{"compound": "CuAu-ordered InGaSb2", "space_group": "P-4m2", "method": "LDA", "remark": "doubtful: it includes the strain energy of another functional's geometry", "structural energy difference relative to the C222 form [meV per atom]": -98.92}